Calculated properties

r2SCAN meta-GGA gives Fe_Ga-Si_Ga in β-Ga₂O₃ (ground-state structure at each charge state q) (remark: the supercell may bias an open shell's anisotropy; not checked against measurements) a biaxial strain coefficient of the formation energy, (001) plane, tensile strain positive, charge state q = 0 of -33 meV/% and a strain coefficient of the formation energy for uniaxial stress along [100], tension positive, charge state q = 0 of -10 meV/%.

HSE06 hybrid DFT predicts that Nb_Hf-Fᵢ in monoclinic HfO₂ (P2₁/c) (ground-state structure at each charge state q) (remark: the supercell may bias an open shell's anisotropy; not checked against measurements) has a change in formation energy per unit tensile biaxial strain in the (001) plane for charge state +1 with the Fermi level at the valence band maximum of 54 meV/% and a strain coefficient of the formation energy for uniaxial stress along [100], tension positive, charge state q = +1, E_F = VBM of 83 meV/%.

r2SCAN meta-GGA predicts that Ca on Al's site next to Zr on Al's site in alpha-Al2O3 (R-3c) (in its lowest form at each charge) (remark: the supercell may bias an open shell's anisotropy; not checked against measurements) has a change in formation energy per unit tensile biaxial strain in the (001) plane for charge state -1 with the Fermi level at the valence band maximum of -871 meV/% and a strain coefficient of the formation energy for uniaxial stress along [100], tension positive, charge state q = -1, E_F = VBM of -307 meV/%.